First-principles data

Task: estimate the HSE12s result for a Pt6Ni5P(001) slab in Immm, orthorhombic (5.7 Å slab) (remark: doubtful: it includes the strain energy of another functional's geometry).
Answer: surface energy 1.69 J m-2

Q: What does GGA-PBEsol give for a Ti4Mo3(010) slab in Cm, monoclinic (7.9 Å slab)?
A: The surface energy is 2.56 J m-2.

Task: estimate the HSE result for an In2AlTe4(101) slab in I-42m, tetragonal (11.3 Å slab) (remark: doubtful: it includes the strain energy of another functional's geometry).
Answer: surface energy 0.23 J m-2

Q: What does DFT-LDA give for a CuGe3As4(010) slab in Pmn21, orthorhombic (13.3 Å slab)?
A: The surface energy is 0.67 J m-2.

Q: What does DFT-LDA give for a Cs2TiBr5I(100) slab in I4mm, tetragonal (3.8 Å slab) (remark: doubtful: it includes the strain energy of another functional's geometry)?
A: The surface energy is 0.16 J m-2.

Task: estimate the WC result for a Ba2MgF6(100) slab in I4/mmm, tetragonal (4.0 Å slab) (remark: doubtful: it includes the strain energy of another functional's geometry).
Answer: surface energy 0.43 J m-2

Q: What does HSE give for a HfNb3C2N2(010) slab in Cm, monoclinic (6.1 Å slab) (remark: doubtful: it includes the strain energy of another functional's geometry)?
A: The surface energy is 2.98 J m-2.

Task: estimate the N12 result for a Nb2CuC MAX phase(11-20) slab (7.8 Å slab) (remark: doubtful: it includes the strain energy of another functional's geometry).
Answer: surface energy 2.45 J m-2

Task: estimate the GGA-PBEsol result for a Mo3Ag(010) slab in Cmmm, orthorhombic (6.5 Å slab).
Answer: surface energy 2.40 J m-2

Task: estimate the GGA-PBEsol result for the (110) surface of In2AsBi in I-42d (9.2 Å film).
Answer: surface energy 0.41 J m-2

Q: What does PET-OMat-S (machine-learned potential) give for a Mg2Pd3Sb(10-10) slab in P-3m1, trigonal (7.8 Å slab)?
A: The surface energy is 0.94 J m-2.

Q: What does HISS+SOC give for the (110) surface of Ti3MoSi4 in Cmc21 (11.7 Å film) (remark: doubtful: it includes the strain energy of another functional's geometry)?
A: The surface energy is 2.29 J m-2.